When the $\mathrm{Fe_{Ge}}$ defect in rutile GeO$_2$ (charge +1, spin 3/2, about D2h symmetry, nucleus: Ge with 6 O at 1.87 to 1.97 Å, 3.47 Å from the atom with the most spin, mean of 4 alike) is calculated with DFT-HSE06 (remark: the isotropic part lacks core polarization), the isotropic ⁷³Ge hyperfine constant is -0.74 MHz and the ⁷³Ge anisotropic hf coupling A$_{aniso}$ (A∥ = A$_{iso}$ + 2A_aniso) is -0.08 MHz.

When the $\mathrm{V_{Ge}}$–$\mathrm{C_{Ge}}$ complex in Ge (at the measured lattice, charge -3, spin 1/2, about Cs symmetry, nucleus: Ge with 3 Ge at 2.50 to 2.51 Å, 4.12 Å from the atom with the most spin, mean of 2 alike) is calculated with DFT-HSE06 (remark: the isotropic part lacks core polarization), the isotropic ⁷³Ge hyperfine constant is -8.95 MHz and the ⁷³Ge anisotropic hf coupling A$_{aniso}$ (A∥ = A$_{iso}$ + 2A_aniso) is -0.36 MHz.

We ran r²SCAN on HSE06 geometries on the $\mathrm{Ag_{Si}}$ defect in zinc-blende Si$_{0.5}$Ge$_{0.5}$ (an ordered alloy, charge -2, spin 1/2, about C1 symmetry, nucleus: Ge with 3 Si at 2.36 to 2.40 Å and 1 Ag at 2.46 Å, 3.93 Å from the atom with the most spin) (remark: the isotropic part lacks core polarization) and found that its isotropic ⁷³Ge hyperfine constant is -30.6 MHz and its ⁷³Ge anisotropic hf coupling A$_{aniso}$ (A∥ = A$_{iso}$ + 2A_aniso) is -4.71 MHz.

When Ge on La's site next to a vacancy of La in hexagonal La2O3 (P-3m1) (charge -1, spin 1/2, about C1 symmetry, nucleus: Ge with 4 O at 1.76 to 1.79 Å, part of the defect, 3.37 Å from the atom with the most spin) is calculated with r²SCAN on HSE06 geometries (remark: this charge is never the stable one; the isotropic part lacks core polarization), the isotropic ⁷³Ge hyperfine constant is 3.07 MHz and the ⁷³Ge anisotropic hf coupling A$_{aniso}$ (A∥ = A$_{iso}$ + 2A_aniso) is -0.11 MHz.

We ran r²SCAN on HSE06 geometries on the $\mathrm{Ge_{Si}}$–$\mathrm{Ga_{Si}}$ complex in α-quartz SiO$_2$ (#154) (charge 0, spin 1/2, about C1 symmetry, nucleus: Ge with 4 O at 1.71 to 1.81 Å, part of the defect, 1.81 Å from the atom with the most spin) (remark: HSE06, which gave the structure, may spread the hole too far; the isotropic part lacks core polarization) and found that its isotropic ⁷³Ge hyperfine constant is 16.5 MHz and its ⁷³Ge anisotropic hf coupling A$_{aniso}$ (A∥ = A$_{iso}$ + 2A_aniso) is 0.40 MHz.

When the $\mathrm{Ge_{Si}}$–$\mathrm{Be_{Si}}$ complex in 4H-SiC (4H polytype, charge -1, spin 1/2, on the hexagonal site of Si and the hexagonal site of Si, about C1 symmetry, nucleus: Ge with 4 C at 1.94 to 1.98 Å, part of the defect, 4.84 Å from the atom with the most spin) is calculated with r²SCAN on HSE06 geometries (remark: the isotropic part lacks core polarization), the isotropic ⁷³Ge hyperfine constant is 2.16 MHz and the ⁷³Ge anisotropic hf coupling A$_{aniso}$ (A∥ = A$_{iso}$ + 2A_aniso) is -1.46 MHz.

We ran r²SCAN on HSE06 geometries on Ge on Al's site next to Li on Al's site in wurtzite AlN (P63mc) (charge +1, spin 1, about C1 symmetry, nucleus: Ge with 4 N at 1.82 to 1.89 Å, part of the defect, 5.01 Å from the atom with the most spin) (remark: the ground state is unsure; the isotropic part lacks core polarization) and found that its isotropic ⁷³Ge hyperfine constant is 0.52 MHz and its ⁷³Ge anisotropic hf coupling A$_{aniso}$ (A∥ = A$_{iso}$ + 2A_aniso) is -0.04 MHz.

When the $\mathrm{Ge_{Al}}$–$\mathrm{Cl_{O}}$ complex in α-Al$_2$O$_3$ (charge +1, spin 1/2, about C1 symmetry, nucleus: Ge with 5 O at 1.83 to 2.21 Å and 1 Cl at 2.38 Å, part of the defect and with the most spin) is calculated with DD-PBE0 on HSE06 geometries (remark: this charge is never the stable one; the isotropic part lacks core polarization), the isotropic ⁷³Ge hyperfine constant is -1556 MHz and the ⁷³Ge anisotropic hf coupling A$_{aniso}$ (A∥ = A$_{iso}$ + 2A_aniso) is -2.22 MHz.